DFT results

formula, space group, functional, calculated smallest direct gap [eV]
C3 I1 N1, P21/m, DSH, 5.756